Computed values

Calculations on Mg₅Ag₆Al (Immm) with r2SCAN yield an average volume per atom of 17.6 Å3/atom.